Simulation summary

Compound; Space group; Functional; Bulk modulus B_0 [GPa]
AgCuIn4; P4/mmm; SevenNet-l3i5 (machine-learned potential); 49
RbAgCl3; C2/c; r2SCAN; 15